When Ni3Pd5Te (space group Amm2) (u: 7.0, double counting: fixed, bands: r2scan, kelvin: 600) is calculated with r²SCAN+DMFT at 600 K with U = 7 eV and a fixed double counting, the proportion of states on the magnetic ions at the poorer edge of the DMFT band gap, defined as 0 if the gap is absent or set by a broad band is 0.00 %.
We ran GGA-PBEsol on Fe2 Ge1 Sc1 (space group P63/mmc) and found that its net spin moment is 0.8 Bohr magnetons per atom.
When Bi2 Mg1 O8 Pb1 (space group P-421m) is calculated with r²SCAN, the compression modulus is 142 GPa.
When Mg1 Si5 (space group P31m) is calculated with GGA-PBEsol, the net spin moment is 0.0 Bohr magnetons per atom.
When Ca5 Cr3 O13 (space group P63/m) is calculated with r²SCAN, the largest local moment is 0.53 μ_B, the saturation magnetization is 0.08 T, the spin polarization ratio at the Fermi energy (absolute value) is 100 % and the E(lowest non-FM order) − E(FM) is 4 meV per magnetic atom.
We ran r²SCAN on Ge1 O6 Ru2 (space group Pbcn) and found that its net spin moment is 0.0 Bohr magnetons per atom.
When Mg2 N4 Si1 Zn2 (space group Pbca) is calculated with r²SCAN, the mass per unit volume is 4.29 g cm⁻³, the ΔE vs. competing phases is 52 meV atom⁻¹ and the cohesive energy of the solid is 4.11 eV/atom.
When In1 Sb2 Sc1 (space group Pc) is calculated with r²SCAN+rVV10, the mass per unit volume is 5.75 g cm⁻³, the ΔE vs. competing phases is 68 meV atom⁻¹, the cohesive energy of the solid is 3.71 eV/atom and the DOS at the Fermi level is 0.17 per eV per atom.
When lithium fluoride is calculated with derived from diffusion Monte Carlo on cohesion (with LDA's fixed nodes) and from the RPA on formation and cohesion (on r²SCAN's orbitals), the RPA underestimation of the cohesive energy is 0.21 eV/atom.
When BaC2 (I4/mmm) is measured, the formation enthalpy is -18 kcal/mol (298 K). We ran r²SCAN on barium carbide (space group R-3m) and found that its formation energy per atom is 0.3 eV/atom.
When Cu1 Fe2 S4 (space group R3m) is calculated with r²SCAN, the net spin moment is 0.0 Bohr magnetons per atom.
We ran r²SCAN on BaZrWN4 (space group P21) and found that its mean atomic volume is 17 Å³ per atom.